Calculated properties

Y$_2$IrSe (#166) / r2SCAN meta-GGA / nearest neighbours (Y–Ir) 2.79 Å / nearest neighbours (Y–Se) 3.00 Å